DFT results

an extra Co atom in silicon-rich hydrogenated amorphous silicon nitride (SiN:H) with 13% H, charge -1, Fermi level at mid-gap, mean over cells' lowest sites / HSE06 on r2SCAN geometries (remark: not checked against measurements; the glass is a bond-switching model; this method may prefer other sites) / incorporation energy relative to an isolated Co atom -2.35 eV
MoP in P-6m2, interstitial F, most stable site, F next to 3 Mo and 6 P, F taken from HF with release of H2 / PBEsol on rescaled r2SCAN geometries (remark: not checked against measurements) / energy of solution ΔE_sol (ZPE not included) 3.93 eV / ΔE_sol (with r2SCAN ZPE correction) 3.90 eV
As₂Se₃ (amorphous), one He atom, most favorable site in one cell, center to nearest glass atom 2.98 Å before insertion, shortest contact after insertion 3.08 Å for He–Se / r2SCAN on r2SCAN+rVV10 geometries (remark: not checked against measurements; a learned potential made the glass) / solution energy E_sol (gas-phase reference, negative = bound) 0.06 eV
N₂TaTi in I4₁/amd, Si incorporated on the N sublattice, alloy with an ordered atomic arrangement / r²SCAN (remark: not checked against measurements) / solution energy of Si relative to bulk Si and N₂ 6.04 eV
Zr in P6₃/mmc, substitutional Pt atom / optB86b-vdW on r2SCAN geometries (remark: not checked against measurements) / E_sol(Pt) vs. bulk Pt -1.30 eV
Mo₃Si in Pm3̄n, V_Mo–P complex, P coordination: 6 Mo + 3 Si, incl. E_f(V_Mo) vs. elemental Mo, P source: PH₃, H₂ released / r²SCAN (remark: not checked against measurements) / energy of solution ΔE_sol (ZPE not included) 1.40 eV / solution energy E_sol including zero-point energy 1.21 eV
interstitial Mo in a-SiOₓ with stoichiometry parameter x = 1.75, net charge +3, Fermi energy at midgap, cell average over ground-state sites / HSE06 on r2SCAN geometries (remark: not checked against measurements; the glass is a bond-switching model) / incorporation energy relative to an isolated Mo atom 4.49 eV
Ti in P63/mmc, S trapped at a vacancy, S next to 10 Ti, including the vacancy's formation, S taken from S2 gas / r²SCAN (remark: not checked against measurements) / energy of solution ΔE_sol (ZPE not included) -1.81 eV / solution energy E_sol including zero-point energy -1.79 eV
an extra Au atom in amorphous SiO2, charge -1, Fermi level at mid-gap, mean over cells' lowest sites / DD-PBE0 on r2SCAN geometries (remark: not checked against measurements; a learned potential made the glass) / incorporation energy relative to an isolated Au atom 2.22 eV
Ta2AlC in P63/mmc, Ca on Ta's site / r²SCAN (remark: not checked against measurements) / Ca impurity formation energy, referenced to bulk Ca and bulk Ta 1.98 eV
CoSi2 in Fm-3m, B trapped at a vacancy of Si, B next to 4 Co and 3 Si, including the vacancy's formation, B taken from B2H6 with release of H2, removed Si referred to the pure element / r²SCAN (remark: not checked against measurements) / energy of solution ΔE_sol (ZPE not included) 1.94 eV / solution energy E_sol including zero-point energy 1.58 eV
NTa₂ in P3̄1m, Pt incorporated on the N sublattice, most favorable crystallographically distinct site / RPBE on r2SCAN geometries (remark: not checked against measurements) / solution energy of Pt relative to bulk Pt and N₂ 6.52 eV
ZrB2 in P6/mmm, Ag on B's site, rich limits set by the pure elements or spontaneous vacancies, ignoring other compounds / r²SCAN (remark: not checked against measurements; may not be converged with the cell's size) / Ag impurity formation energy in the Zr-rich limit, referenced to bulk Ag 3.95 eV / Ag impurity formation energy in the B-rich limit, referenced to bulk Ag 5.55 eV
interstitial Ag in a-SiOₓ with stoichiometry parameter x = 1.5, for q = 0, averaged over cells with only the lowest-energy site of each counted / HSE06 on r2SCAN geometries (remark: not checked against measurements; the glass is a bond-switching model; charge or spin leaves the guest in some cells) / incorporation energy relative to an isolated Ag atom -0.12 eV
TiSi₂O₆ (amorphous), one CH4 molecule, most favorable site in one cell, center to nearest glass atom 3.01 Å before insertion, shortest contact after insertion 2.42 Å for H–O / r2SCAN+rVV10 (remark: not checked against measurements; a learned potential made the glass) / solution energy E_sol (gas-phase reference, negative = bound) -0.31 eV / ZPE correction to the solution energy 0.05 eV
Ru in P6₃/mmc, substitutional Y atom / optB86b-vdW on r2SCAN geometries (remark: not checked against measurements) / E_sol(Y) vs. bulk Y 1.20 eV
B₂Ti in P6/mmm, Fe at an interstitial site / PBEsol on r2SCAN geometries (remark: not checked against measurements; may not be converged with the cell's size) / E_sol(Fe) vs. bulk Fe 7.49 eV
InGaZnO₄ (amorphous), one Kr atom, most favorable site in one cell, center to nearest glass atom 2.09 Å before insertion, shortest contact after insertion 2.74 Å for Kr–O / rev-vdW-DF2 on r2SCAN+rVV10 geometries (remark: not checked against measurements; a learned potential made the glass; bonds of the glass change) / solution energy E_sol (gas-phase reference, negative = bound) 2.47 eV
Ti2N in P42/mnm, Cd on N's site, rich limits set by the pure elements or spontaneous vacancies, ignoring other compounds / r²SCAN (remark: not checked against measurements) / Cd impurity formation energy in the Ti-rich limit, referenced to bulk Cd 5.45 eV / Cd impurity formation energy in the N-rich limit, referenced to bulk Cd 9.85 eV
AlN₂Ti in I4₁/amd, vanadium incorporated on the Al sublattice, alloy with an ordered atomic arrangement / RPBE on r2SCAN geometries (remark: not checked against measurements) / V impurity formation energy, referenced to bulk V and bulk Al -0.50 eV
AlCV₂ in P6₃/mmc, V_Al–Cl complex, Cl coordinated by 3 V, vacancy formation energy included, Cl from HCl releasing H₂, removed Al referenced to elemental Al / PBEsol on rescaled r2SCAN geometries (remark: not checked against measurements) / energy of solution ΔE_sol (ZPE not included) 2.95 eV / ΔE_sol (with r2SCAN ZPE correction) 2.95 eV
Ni atom dissolved interstitially in amorphous GeS₂, for q = 0, averaged over cells with only the lowest-energy site of each counted / r2SCAN+rVV10 on r2SCAN geometries (remark: not checked against measurements; a learned potential made the glass; the guest binds to a flaw of the glass in some cells; the glass settled further in some cells) / incorporation energy with respect to bulk Ni -0.28 eV / incorporation energy relative to an isolated Ni atom -5.13 eV
SiTi in Pnma, Be incorporated on the Ti sublattice / RPBE on r2SCAN geometries (remark: not checked against measurements) / Be impurity formation energy, referenced to bulk Be and bulk Ti 3.15 eV
WC in P-6m2, B trapped at a vacancy of C, B next to 6 W and 2 C, including the vacancy's formation, B taken from α-rhombohedral B, removed C referred to the pure element / RPBE on rescaled r2SCAN geometries (remark: not checked against measurements) / energy of solution ΔE_sol (ZPE not included) 0.68 eV